Task: estimate the r2SCAN result for Ru2Mg2Ge (space group #139).
Answer: crystallographic density Dx 6.86 g/cc, E_hull (compound itself excluded from the hull) 121 meV/atom, cohesion energy 4.13 eV atom⁻¹ and electronic DOS g(EF) 0.69 per eV per atom

As measured, PtGeSe (orthorhombic, Pca21) has a density of 10.52 g/cm³ (X-ray density).
Q: What does r2SCAN give for PtGeSe (space group Pmn21)?
A: The crystallographic density Dx is 10.00 g/cc, the E_hull (compound itself excluded from the hull) is 35 meV/atom, the cohesion energy is 4.61 eV atom⁻¹ and the electronic DOS g(EF) is 0.05 per eV per atom.

Q: What does r2SCAN give for Be2NiCo (space group #26)?
A: The crystallographic density Dx is 6.26 g/cc, the E_hull (compound itself excluded from the hull) is 143 meV/atom, the cohesion energy is 4.45 eV atom⁻¹ and the electronic DOS g(EF) is 0.36 per eV per atom.

Q: What does optB86b-vdW give for SnI2Cl6 (space group #12)?
A: The crystallographic density Dx is 3.41 g/cc and the E_hull (compound itself excluded from the hull) is 50 meV/atom.

Task: estimate the r²SCAN+rVV10 result for Tl2ZnSe2 (space group P-4m2).
Answer: crystallographic density Dx 7.89 g/cc, E_hull (compound itself excluded from the hull) 68 meV/atom and cohesion energy 2.88 eV atom⁻¹

Task: estimate the PBEsol result for Al2Pt2Ba (space group #139).
Answer: crystallographic density Dx 9.34 g/cc and electronic DOS g(EF) 0.48 per eV per atom

Task: estimate the r2SCAN result for BaB2F8 (space group #12).
Answer: crystallographic density Dx 3.72 g/cc, E_hull (compound itself excluded from the hull) -87 meV/atom and cohesion energy 5.45 eV atom⁻¹

Task: estimate the rev-vdW-DF2 result for SbAs4 (space group #166).
Answer: crystallographic density Dx 6.37 g/cc and electronic DOS g(EF) 0.461 per eV per atom

Q: What does r2SCAN give for CuNaO2 (space group #12)?
A: The crystallographic density Dx is 4.32 g/cc and the cohesion energy is 3.82 eV atom⁻¹.

Task: estimate the r²SCAN+rVV10 result for CaBi2 (space group Cmcm).
Answer: crystallographic density Dx 8.30 g/cc, E_hull (compound itself excluded from the hull) -15 meV/atom, cohesion energy 3.08 eV atom⁻¹ and electronic DOS g(EF) 0.29 per eV per atom

Q: What does PBEsol give for SnYbAs (space group #129)?
A: The crystallographic density Dx is 8.14 g/cc and the electronic DOS g(EF) is 0.65 per eV per atom.

Q: What does r²SCAN+rVV10 give for PdSeS (space group #19)?
A: The crystallographic density Dx is 5.86 g/cc, the E_hull (compound itself excluded from the hull) is 17 meV/atom and the cohesion energy is 3.73 eV atom⁻¹.